When tetragonal Li2HfGeO5 (P4/nmm, no. 129) is calculated with r2SCAN+rVV10, the average volume per atom is 11.3 Å³ per atom.
When MgV2B6 (R-3m) is calculated with r2SCAN, the theoretical bandgap energy is 0.00 eV.
When monoclinic CaLaCoNiAl4 (P2_1/m, no. 11) is calculated with r2SCAN, the shear modulus of elasticity is 43 GPa and the Young's modulus of elasticity is 106 GPa.
We ran r2SCAN+rVV10 on tetragonal NdScSi (neodymium scandium silicide) (I4/mmm, no. 139) and found that its shear modulus of elasticity is 49 GPa and its Young's modulus of elasticity is 121 GPa.